First-principles data

[PBE+D3(BJ)] LiInO2 (space group P4/nmm, no. 129), ε_biax = +1.5% in the (001) plane, all other strains zero (remark: doubtful): average electronic part of the relative permittivity = 4.643
[rVV10] Sn3Se4Te2 (space group P3m1, no. 156): mean atomic volume = 29 Å³ per atom
[SCAN] HfTiN2 (space group P4/mmm, no. 123), under 6 GPa: mean atomic volume = 10 Å³ per atom
[GGA-PBEsol] InGa3Al2N6 (space group P3m1): mean atomic volume = 12 Å³ per atom